Computed values

[rev-vdW-DF2] surface reaction RhCl2_ads → RhCl_ads + Cl_ads on Rh(211) with 3.7 × 10¹⁴ cm⁻² of preadsorbed Cl, 1.07 nm² cell: breaking Rh-Cl bond distance at the TS = 3.23 Å, ν‡ (magnitude of the imaginary frequency, fixed slab) = 42 cm⁻¹, net charge on the adsorbate at the saddle point (Bader partitioning) = -0.58 e, ΔE_ZPE‡ for the forward reaction = -0.01 eV
[rev-vdW-DF2] surface dissociation step RhCl2* + * → RhCl* + Cl* on Al/Rh-terminated RhAl(110): breaking Rh-Cl bond distance at the TS = 2.99 Å, ν‡ (magnitude of the imaginary frequency, fixed slab) = 68 cm⁻¹, net charge on the adsorbate at the saddle point (Bader partitioning) = -1.77 e, ΔE_ZPE‡ for the forward reaction = -0.02 eV